Calculations on KC3O4N5 (space group P21/c) with r2SCAN yield an electron mass (normal to the ab plane) of 3.8 m_e, an electron mass (along a) of 10 m_e and an electron mass (along b) of 21 m_e.

Calculations on SmRu₄B₄ (space group I4₁/acd) with r2SCAN yield a field gradient Vzz (Ru) of -5.66 ×10²¹ V/m², a field gradient's asymmetry (Ru) of 0.85, a quadrupole coupling size (Ru) of 62.9 MHz, a highest NQR line (Ru) of 17.1 MHz, a field gradient Vzz (B) of 0.40 ×10²¹ V/m² and a field gradient's asymmetry (B) of 0.76.

With r2SCAN, we obtain for Sc₂Pt₂Ga₃Al (space group Cm) (remark: metallic, and in good metals electrons carry most of the heat) a bulk over shear modulus of 2.13, a longitudinal sound speed of 4.88 km/s, a transverse sound speed of 2.62 km/s, a mean sound speed of 2.93 km/s, a Debye temperature of 339 K and a minimum lattice thermal conductivity of 0.85 W/(m K).

Calculations on BiB₃S₆ (space group P1) with r2SCAN yield a mean Bader basin volume (Bi) of 25.5 Å³, a mean Bader basin volume (B) of 3.8 Å³ and a mean Bader basin volume (S) of 23.0 Å³.